Calculated properties

1. film of TiAl on Si (111): r2SCAN with HSE06 band edges (remark: this method failed a lab check: a barrier's change between two nitrides or other such compounds on Si or Ge) n-type Schottky barrier height 0.622 eV, p-type Schottky barrier height 0.497 eV
2. film of Ag on InGaAs₂ (001): r2SCAN with HSE06 band edges (remark: this method failed a lab check: a barrier's change between two contacts on one III–V crystal; this method failed a lab check: a barrier's change between two nitrides or other such compounds on Si or Ge) n-type Schottky barrier height 0.0582 eV, p-type Schottky barrier height 0.461 eV